DFT results

Q: What does HSE06-D3(BJ)//r²SCAN+rVV10 give for MoO2Cl2 adsorbed on a full inhibitor layer of tris(dimethylamino)(methyl)silane (bound by SiMe(NMe2)3 + H* → SiC5H15N2* + C2H7N; 1.4 per nm²) on amorphous SiO2 with 4.1 OH per nm² (1.45 nm² cell) (remark: not checked against measurements; one patch of a glass that a learned potential made; the slab has a lower form)?
A: The ΔE_ads for the molecularly adsorbed state (negative = stable) is -0.71 eV.